DFT results

Formula	Symmetry	System	Method	Remark	Result
diamond (carbon)	-	Nb_C, charge -1, spin 1, about Td symmetry, nucleus: Nb with 12 C at 1.90 to 2.59 Å, part of the defect and with the most spin	DD-PBE0 on HSE06 geometries	-	∫(ρ↑ − ρ↓) dV over the atom's Voronoi cell 1.225 electrons
Si(110)/SiO2/HfO2 stack	-	O atom (bonded to 3 Hf at 2.00 to 2.43 Å; 2.7 Å from the defect's centre; 4.2 Å into the amorphous HfO2 from the SiO2/HfO2 interface nearest the channel's lower face) at an O vacancy (charge +2; 4.8 Å into the amorphous HfO2 from the SiO2/HfO2 interface nearest the channel's upper face) in a stack	hybrid DFT (HSE06)	one small model of the interface; includes a wider rearrangement of the stack	net charge on O from ground-state IAO population analysis -0.79 e
YAG (yttrium aluminium garnet)	Ia-3d, cubic	K_Al, substitutional site 16a, coordination number 6 with O ligands, mean bond length at the site 1.92 Å	hybrid DFT (HSE06)	a lower state may be missing	free-to-bound emission linewidth at room temperature (electron capture in charge state -1) 0.81 eV
one sulfur atom introduced into the amorphous Ti42Si8N50 structure	-	in one cell, at the highest saddle of the easiest endless path, with nearby atoms N 2.07, Si 2.14, Ti 2.29, Ti 2.55 Å away, without zero-point energy	RPBE on rescaled r2SCAN geometries	not checked against measurements; a cell of the glass isn't fully settled; the settled glass's own saddles weren't calculated, which makes the barrier unsure; a most stable site has a host atom moved to another place, and a lower one may have been missed; for H in metallic glasses such barriers are mostly above the measured ones; a learned potential made the glass	activation energy for diffusion Qd 2.87 eV
amorphous In-Ga-Zn-O (In:Ga:Zn = 2:1:3)	-	Zn atom (bonded to 4 O; to 3 O without the defect; 3.27 Å from the defect) at interstitial H (charge -1; as a hydroxyl; nearest metals Zn at 2.2 Å, In at 2.4 Å, In at 2.6 Å, Zn at 2.7 Å and Zn at 2.8 Å)	HSE06 on r2SCAN geometries	such values missed their lab check; a learned potential made the glass; it may ionize in a larger cell; metals trap two of the electrons, and in HSE06 such forms are almost never as stable as charge +1	nuclear quadrupole coupling constant C_Q of ⁶⁷Zn 30.4 MHz
H-transfer step from adsorbed CHCHCHCHCCH to the Ir(100) surface, CHCHCHCHCCH* → CHCHCCHCCH* + H*	-	-	harmonic transition-state theory on rev-vdW-DF2	this method missed its lab check on barriers	log10 of the forward rate coefficient in s⁻¹ at 200 °C 7.7; log10 of the forward rate coefficient in s⁻¹ at 300 °C 8.7; log10 of the forward rate coefficient in s⁻¹ at 400 °C 9.4; log10 of the reverse rate coefficient in s⁻¹ per surface site at 300 °C, for unit coverages of the reacting species 6.1
amorphous In-Ga-Zn oxide (In:Ga:Zn = 1:1:2)	-	O atom (bonded to 1 In, 1 Ga and 1 Zn; 2.66 Å from the defect) at interstitial H (charge -1; as H on metal; nearest metals Ga at 1.6 Å, In at 2.2 Å, Zn at 2.6 Å, Zn at 2.7 Å and Ga at 3.6 Å)	DFT (r2SCAN)	such values missed their lab check; a learned potential made the glass; usually not the lowest form at this charge; includes a lasting rearrangement of the glass	¹⁷O QCC (C_Q) 4.25 MHz; electric field gradient asymmetry parameter 0.60
hexagonal Ru (elemental ruthenium)	P63/mmc, hexagonal	Si_Ru-N_i pair, supercell of 96 sites, d_pair = 1.71 Å, no host neighbors in common, CN(N–Ru) = 4	PBEsol on rescaled r2SCAN geometries	not checked against measurements; the interaction reaches far, so further shells and periodic images may matter	binding energy (positive for attraction) 0.414 eV
MgZnO2 (Pmc21) with Ce on 3.12% of the Zn sites (6.6×10²⁰ cm⁻³)	-	ordered alloy, periodic array of neutral dopants, at the undoped r2SCAN lattice, no spin-orbit coupling	LAK on r2SCAN geometries	the same calculation in HSE06 missed its lab check	optical effective mass along a of the undoped host in the rigid-band approximation at the same electron concentration 0.432 m_e; m*_opt along b (rigid-band model of the undoped host at the same electron density) 0.449 m_e; m_opt,∥c (undoped host, RBA, matched electron concentration) 0.442 m_e
diamond cubic elemental silicon	Fd-3m, cubic	In_Si-In_Si, M_tot = 0 μ_B at q = 0, M_tot = 1 μ_B at q = -1	DD-r2SCAN	such barriers missed their lab check, and real ones can be far lower	Marcus barrier for electron capture in charge state 0 0.08 eV; non-radiative hole-capture barrier by Marcus theory, starting from charge state -1 0.47 eV
the reaction CH2C(CH2)N* → CH2C(CH)N* + H* on Al/Cu-terminated η2-CuAl(001) (axes b < c < a)	-	-	r2SCAN+rVV10//rev-vdW-DF2	not checked against measurements; the surface itself rearranges	ΔrE for separately adsorbed species 1.41 eV
SH/H-terminated Ge(100)-(2×1) (one of each per dimer, all SH on the same side of the dimer row)	-	N atom (in C6H18HfN3; bonded to 2 C and Hf; one of 3 alike) of the adsorbed product of the step S-H* + Hf(NMe2)4 → S-Hf(NMe2)3* + HNMe2, 0.78 nm⁻² coverage	r2SCAN ΔSCF on r2SCAN+rVV10 geometries	not checked against measurements; the product may have lower forms	N 1s XPS chemical shift vs. N bonded to 2 C and one Hf in gaseous tetrakis(dimethylamido)hafnium -0.05 eV; initial-state N 1s CLS vs N bonded to 2 C and Hf in Hf(NMe2)4(g) 1.09 eV; N 1s binding-energy shift due to final-state effects, relative to nitrogen bonded to 2 C and Hf in gaseous tetrakis(dimethylamido)hafnium -1.14 eV
bare β-Si3N4(0001)	-	band of the C-H stretch of CH3 bonded to two Si (the 3rd highest in wavenumber of 3 such; one mode per cell) at the reacting site after the step SiMe3(NMe2) → SiMe3* + NMe2*, 1.5 nm² cell	rev-vdW-DF2	not checked against measurements; the product may have lower forms	IR band intensity per simulation cell (electric field along the surface normal) 26 km/mol
Mo (molybdenum)	Im-3m, cubic	ordered substitutional alloy with Nb occupying 1/16 of the Mo sites, uncharged Mo15Nb ordered cell, symmetry Pm-3m, pulled along [100] under uniaxial stress	DFT (r2SCAN)	-	true stress σ at a tensile strain of 1% 3.92 GPa; true stress σ at a tensile strain of 2.5% 9.33 GPa; true stress σ at a tensile strain of 5% 17.5 GPa; true stress σ at a tensile strain of 7.5% 24.3 GPa; true stress σ at a tensile strain of 10% 29.0 GPa; true stress σ at a tensile strain of 12.5% 31.0 GPa
zincblende cadmium(II) telluride	-	Ru_i	DD-RSH-CAM	-	closest ruthenium–tellurium distance, charge state +2 2.73 angstrom; closest ruthenium–tellurium distance, charge state +1 2.82 angstrom; closest ruthenium–cadmium distance, charge state 0 2.62 angstrom
amorphous In-Ga-Zn-O (In:Ga:Zn = 3:1:2)	-	O atom (bonded to 2 In, 1 Ga and 1 Zn; 2.82 Å from the defect) at interstitial H (charge -1; as a hydroxyl; nearest metals Ga at 2.3 Å, Zn at 2.5 Å, In at 2.6 Å, In at 2.8 Å and Zn at 2.8 Å)	DFT (r2SCAN)	such values missed their lab check; a learned potential made the glass; it may ionize in a larger cell; metals trap two of the electrons, and in HSE06 such forms are almost never as stable as charge +1	¹⁷O QCC (C_Q) -1.16 MHz; electric field gradient asymmetry parameter 0.40
hexagonal La2O3	P-3m1	Y on La's site next to Zr on La's site, charge 0, spin 1/2, about Cs symmetry, nucleus: La with 7 O at 2.37 to 2.97 Å, 3.62 Å from the atom with the most spin, mean of 2 alike	PBEsol on HSE06 geometries	this charge is never the stable one; the isotropic part lacks core polarization	¹³⁹La Fermi contact hyperfine coupling -4.17 MHz; b(¹³⁹La) (A∥ = a_iso + 2b) 3.91 MHz
amorphous In-Ga-Zn-O (In:Ga:Zn = 2:1:2)	-	O atom (neighbours Ga at 1.85 Å (which has 4 O), Zn at 1.86 Å (3 O), Zn at 1.92 Å (4 O); 3.38 Å from the defect) at an O vacancy holding one H (charge +1; as H on metal; the missing O was bonded to 2 In and 1 Zn; nearest metals In at 2.1 Å, Zn at 2.5 Å, Zn at 2.6 Å, In at 2.7 Å and Zn at 3.2 Å)	LAK ΔSCF on r2SCAN geometries	not checked against measurements; a learned potential made the glass; without the cell's charged background, about 0.2 eV higher per unit of positive charge	ΔEB(O 1s) with respect to the pristine-film O average -0.15 eV
aqueous oxidation of the Si-Sb bond of SiH2(OH)-SbH2 (a cluster model of antimony-doped silicon) by H2SO5	-	3 additional explicit waters, 1 M preassociated etchant, alternative (not the lowest) path, multistep oxidation	r2SCAN-D4/SMD//B3LYP-D4	this method missed its lab check	free energy of activation ΔG_act (25 °C, max. rise from reactants or any prior minimum) 36.1 kJ/mol
SiO2 on the polar faces of 4H-SiC	-	added F atom (bonded to 1 C at 1.42 Å; 0.5 Å into the amorphous SiO2 from the interface at the C face (000-1) of 4H-SiC) at a C dangling bond (backed by three Si) with added F (charge 0; 0.2 Å into the 4H-SiC from the interface at the C face (000-1) of 4H-SiC) in a stack	hybrid DFT (HSE06)	one small model of the interface	net charge on F from ground-state IAO population analysis -0.31 e
alpha-cristobalite SiO2 (101) surface carrying 4.9 × 10¹⁴ single silanols/cm²	-	band of the O-H stretch of hydrogen-bonded OH bonded to Si (the 2nd highest in wavenumber of 3 such; one mode per cell) at the reacting site after the step O-H* + Si(nPr)(OMe)3 → O-Si(OMe)3* + C3H8, 1.6 nm² surface cell	DFT-PBEsol	the product may have lower forms	average bond length for the stretching mode 0.990 angstrom
HF2⁻ attack on a Ge(SiH3)3-OH cluster representing SiGe with Ge–O bond rupture in aqueous medium	-	associative pathway, 3 additional explicit waters, etchant concentration 1 mol/L	PBE0-D3(BJ)/SMD//B3LYP-D4	this method missed its lab check	free energy of activation ΔG_act (25 °C, max. rise from reactants or any prior minimum) 52.2 kJ/mol; log10 k (Eyring, per bond, k in s⁻¹, 25 °C, 1 M etchant) 3.7
otherwise H-covered Ge(001) with a (2×1) reconstruction	-	reaction SiH2Cl2(g) → SiH2Cl* + Cl* (dissociative adsorption; SiH2Cl goes to the Ge atom and Cl to the Sn atom) at neighbouring atoms of two dimers in one row (bare Ge and bare Sn), 2.56 nm² supercell	r2SCAN+rVV10	not checked against measurements	adsorption energy before reaction (negative if bound) -0.51 eV; reaction energy relative to the separated reactants -1.67 eV
ScF3(100) (6-fold coordinated site)	-	ligand transfer F* + BCl3 → Cl* + BFCl2, which hands Cl to a top Sc atom (originally bonded to 6 F), 1.62 nm² supercell	RPBE//r2SCAN+rVV10	r2SCAN+rVV10 missed its lab check on barriers	activation energy from the adsorbed state 0.26 eV; saddle-point energy relative to the separated reactants 0.29 eV; reverse barrier height referenced to the adsorbed products 0.79 eV; overall activation barrier including product desorption (maximum energy increase from any state to a subsequent one) 0.29 eV